DFT results

| Compound | Case | Method | Remark | Result |
|---|---|---|---|---|
| low-density amorphous InGaZnO4 (4.75 g/cm³) | O atom (neighbours Zn at 1.96 Å (which has 4 O), In at 2.17 Å (5 O), In at 2.18 Å (6 O), In at 2.27 Å (5 O)), pristine, quenched model 8, 1 eV broadening, energies calibrated against the measured ZnO peak | LAK with a full core hole on r²SCAN geometries | such values missed their lab check; a learned potential made the glass | onset energy of the oxygen K-edge NEXAFS spectrum at the 0.25 Mb level 531.50 eV; centre of gravity of the oxygen K-edge X-ray absorption spectrum over 528–548 eV 538.30 eV; O K-edge XAS peak position (1st of 3 peaks) 533.1 eV; O K-edge absorption peak energy (2nd of 3 peaks) 535.4 eV; E_peak (O K-edge absorption, peak 3 of 3) 537.1 eV |
| amorphous indium gallium zinc oxide with an atomic ratio of In:Ga:Zn = 2:1:2 | O atom (neighbours Ga at 1.85 Å (which has 4 O), Ga at 1.85 Å (4 O), In at 2.31 Å (5 O); 2.44 Å from the defect) at an O vacancy (charge 0; the missing O was bonded to 2 In and 2 Ga; nearest metals In at 1.9 Å, Ga at 2.1 Å, Ga at 2.2 Å, In at 2.4 Å and Zn at 2.9 Å), broadened by 1 eV, energy scale aligned to the experimental peak of ZnO | LAK with a full core hole on r²SCAN geometries | such values missed their lab check; a learned potential made the glass; it may ionize in a larger cell | onset energy of the oxygen K-edge NEXAFS spectrum at the 0.25 Mb level 531.58 eV; centre of gravity of the oxygen K-edge X-ray absorption spectrum over 528–548 eV 538.62 eV; O K-edge XAS peak position (1st of 3 peaks) 533.1 eV; O K-edge absorption peak energy (2nd of 3 peaks) 543.3 eV; E_peak (O K-edge absorption, peak 3 of 3) 546.1 eV |
| a-Ga-Zn-O (cation ratio Ga:Zn = 1:1) | O atom (neighbours Ga at 1.86 Å (which has 4 O), Ga at 1.87 Å (4 O), Zn at 1.96 Å (4 O)), pristine, quenched model 1, 1 eV broadening, energies calibrated against the measured ZnO peak | r²SCAN with half a core hole | such values missed their lab check; a learned potential made the glass | onset energy of the oxygen K-edge NEXAFS spectrum at the 0.25 Mb level 532.69 eV; centre of gravity of the oxygen K-edge X-ray absorption spectrum over 528–548 eV 538.92 eV; O K-edge absorption peak energy (single peak) 536.0 eV |
| amorphous indium gallium zinc oxide with an atomic ratio of In:Ga:Zn = 2:3:1 | O atom (neighbours In at 2.05 Å (which has 5 O), In at 2.08 Å (6 O), In at 2.13 Å (6 O)), pristine, quenched model 5, 1 eV broadening, energies calibrated against the measured ZnO peak | r²SCAN with a full core hole | such values missed their lab check; a learned potential made the glass | onset energy of the oxygen K-edge NEXAFS spectrum at the 0.25 Mb level 531.22 eV; centre of gravity of the oxygen K-edge X-ray absorption spectrum over 528–548 eV 538.29 eV; O K-edge XAS peak position (1st of 3 peaks) 532.6 eV; O K-edge absorption peak energy (2nd of 3 peaks) 537.2 eV; E_peak (O K-edge absorption, peak 3 of 3) 542.7 eV |
| a-In-Ga-O (cation ratio In:Ga = 1:5) | O atom (neighbours Ga at 1.86 Å (which has 4 O), Ga at 1.87 Å (5 O), In at 2.05 Å (5 O); 3.35 Å from the defect) at an O vacancy (charge 0; the missing O was bonded to 1 In and 2 Ga; nearest metals Ga at 1.3 Å, Ga at 1.4 Å, In at 2.6 Å, Ga at 3.3 Å and In at 3.7 Å), broadened by 1 eV, energy scale aligned to the experimental peak of ZnO | LAK with a full core hole on r²SCAN geometries | such values missed their lab check; a learned potential made the glass | onset energy of the oxygen K-edge NEXAFS spectrum at the 0.25 Mb level 532.44 eV; centre of gravity of the oxygen K-edge X-ray absorption spectrum over 528–548 eV 538.81 eV; O K-edge XAS peak position (1st of 3 peaks) 534.3 eV; O K-edge absorption peak energy (2nd of 3 peaks) 537.8 eV; E_peak (O K-edge absorption, peak 3 of 3) 539.6 eV |
| amorphous indium gallium zinc oxide with an atomic ratio of In:Ga:Zn = 1:4:1 | O atom (of a hydroxyl; neighbours Ga at 1.85 Å (which has 4 O), In at 2.22 Å (6 O); H at 0.969 Å; 0.97 Å from the defect) at interstitial H (charge +1; as a hydroxyl; nearest metals Ga at 2.5 Å, In at 2.7 Å, Ga at 2.8 Å, In at 3.1 Å and Ga at 3.2 Å), broadened by 1 eV, energy scale aligned to the experimental peak of ZnO | r²SCAN with a full core hole | such values missed their lab check; a learned potential made the glass | onset energy of the oxygen K-edge NEXAFS spectrum at the 0.25 Mb level 533.96 eV; centre of gravity of the oxygen K-edge X-ray absorption spectrum over 528–548 eV 539.44 eV; O K-edge XAS peak position (1st of 2 peaks) 536.2 eV; O K-edge absorption peak energy (2nd of 2 peaks) 538.1 eV |
| a-Ga-Zn-O (cation ratio Ga:Zn = 2:1) | O atom (of a hydroxyl; neighbours Ga at 1.93 Å (which has 5 O), Zn at 2.18 Å (5 O), Zn at 2.24 Å (5 O); H at 0.971 Å; 0.97 Å from the defect) at interstitial H (charge +1; as a hydroxyl; nearest metals Ga at 2.3 Å, Zn at 2.6 Å, Zn at 2.6 Å, Ga at 3.0 Å and Zn at 3.3 Å), broadened by 1 eV, energy scale aligned to the experimental peak of ZnO | r²SCAN with a full core hole | such values missed their lab check; a learned potential made the glass | onset energy of the oxygen K-edge NEXAFS spectrum at the 0.25 Mb level 534.00 eV; centre of gravity of the oxygen K-edge X-ray absorption spectrum over 528–548 eV 539.39 eV; O K-edge XAS peak position (1st of 3 peaks) 535.8 eV; O K-edge absorption peak energy (2nd of 3 peaks) 539.5 eV; E_peak (O K-edge absorption, peak 3 of 3) 542.0 eV |
| a-In-Ga-O (cation ratio In:Ga = 1:1) | O atom (neighbours Ga at 1.81 Å (which has 4 O), In at 2.07 Å (6 O), In at 2.17 Å (5 O)), pristine, quenched model 5, 1 eV broadening, energies calibrated against the measured ZnO peak | r²SCAN with a full core hole | such values missed their lab check; a learned potential made the glass | onset energy of the oxygen K-edge NEXAFS spectrum at the 0.25 Mb level 531.94 eV; centre of gravity of the oxygen K-edge X-ray absorption spectrum over 528–548 eV 538.60 eV; O K-edge XAS peak position (1st of 4 peaks) 533.3 eV; O K-edge absorption peak energy (2nd of 4 peaks) 535.0 eV; E_peak (O K-edge absorption, peak 3 of 4) 538.9 eV; energy position of peak 4 of 4 in the O K-edge X-ray absorption near-edge structure 541.7 eV |
| amorphous In-Zn oxide (In:Zn = 5:1) | O atom (neighbours In at 2.10 Å (which has 5 O), In at 2.14 Å (5 O), In at 2.20 Å (5 O), In at 2.55 Å (7 O)), defect-free, quenched sample 3, 1 eV broadening, energy scale calibrated to ZnO's measured peak | LAK with a full core hole on r²SCAN geometries | such values missed their lab check; a learned potential made the glass | onset energy of the oxygen K-edge NEXAFS spectrum at the 0.25 Mb level 531.55 eV; centre of gravity of the oxygen K-edge X-ray absorption spectrum over 528–548 eV 537.84 eV; O K-edge XAS peak position (1st of 2 peaks) 533.1 eV; O K-edge absorption peak energy (2nd of 2 peaks) 537.7 eV |
| amorphous indium gallium zinc oxide with an atomic ratio of In:Ga:Zn = 1:1:2 | O atom (neighbours Ga at 1.82 Å (which has 4 O), Ga at 1.86 Å (4 O), Zn at 2.03 Å (4 O)), pristine, quenched model 5, 1 eV broadening, energies calibrated against the measured ZnO peak | LAK with a full core hole on r²SCAN geometries | such values missed their lab check; a learned potential made the glass | onset energy of the oxygen K-edge NEXAFS spectrum at the 0.25 Mb level 532.75 eV; centre of gravity of the oxygen K-edge X-ray absorption spectrum over 528–548 eV 538.49 eV; O K-edge XAS peak position (1st of 2 peaks) 535.6 eV; O K-edge absorption peak energy (2nd of 2 peaks) 546.4 eV |
| a-In-Ga-O (cation ratio In:Ga = 1:2) | O atom (neighbours Ga at 1.84 Å (which has 5 O), Ga at 1.88 Å (5 O), In at 2.04 Å (5 O)), pristine, quenched model 1, 1 eV broadening, energies calibrated against the measured ZnO peak | r²SCAN with half a core hole | such values missed their lab check; a learned potential made the glass | onset energy of the oxygen K-edge NEXAFS spectrum at the 0.25 Mb level 531.96 eV; centre of gravity of the oxygen K-edge X-ray absorption spectrum over 528–548 eV 539.67 eV; O K-edge XAS peak position (1st of 3 peaks) 533.5 eV; O K-edge absorption peak energy (2nd of 3 peaks) 540.7 eV; E_peak (O K-edge absorption, peak 3 of 3) 544.7 eV |
| amorphous Ga-Zn oxide (Ga:Zn = 1:2) | O atom (neighbours Ga at 1.83 Å (which has 4 O), Ga at 1.84 Å (4 O), Zn at 2.13 Å (4 O); 3.5 Å from the defect) at an O vacancy (charge +2; the missing O was bonded to 1 Ga and 2 Zn; nearest metals Ga at 1.9 Å, Zn at 2.6 Å, Zn at 3.0 Å, Ga at 3.0 Å and Zn at 3.6 Å), 1 eV broadening, energy scale calibrated to ZnO's measured peak | r²SCAN with a full core hole | such values missed their lab check; a learned potential made the glass | onset energy of the oxygen K-edge NEXAFS spectrum at the 0.25 Mb level 532.19 eV; centre of gravity of the oxygen K-edge X-ray absorption spectrum over 528–548 eV 538.59 eV; O K-edge XAS peak position (1st of 3 peaks) 534.2 eV; O K-edge absorption peak energy (2nd of 3 peaks) 536.2 eV; E_peak (O K-edge absorption, peak 3 of 3) 541.4 eV |
| a-In-Ga-O (cation ratio In:Ga = 3:1) | O atom (neighbours Ga at 1.86 Å (which has 4 O), In at 2.14 Å (6 O), In at 2.32 Å (6 O), In at 2.39 Å (6 O)), pristine, quenched model 7, 1 eV broadening, energies calibrated against the measured ZnO peak | LAK with a full core hole on r²SCAN geometries | such values missed their lab check; a learned potential made the glass | onset energy of the oxygen K-edge NEXAFS spectrum at the 0.25 Mb level 532.23 eV; centre of gravity of the oxygen K-edge X-ray absorption spectrum over 528–548 eV 538.22 eV; O K-edge XAS peak position (1st of 2 peaks) 534.2 eV; O K-edge absorption peak energy (2nd of 2 peaks) 538.6 eV |
| amorphous Ga-Zn oxide (Ga:Zn = 5:1) | O atom (neighbours Ga at 1.84 Å (which has 4 O), Ga at 1.85 Å (4 O), Ga at 2.15 Å (5 O)), defect-free, quenched sample 1, 1 eV broadening, energy scale calibrated to ZnO's measured peak | r²SCAN with half a core hole | such values missed their lab check; a learned potential made the glass | onset energy of the oxygen K-edge NEXAFS spectrum at the 0.25 Mb level 532.54 eV; centre of gravity of the oxygen K-edge X-ray absorption spectrum over 528–548 eV 539.13 eV; O K-edge XAS peak position (1st of 4 peaks) 534.4 eV; O K-edge absorption peak energy (2nd of 4 peaks) 536.7 eV; E_peak (O K-edge absorption, peak 3 of 4) 539.7 eV; energy position of peak 4 of 4 in the O K-edge X-ray absorption near-edge structure 547.3 eV |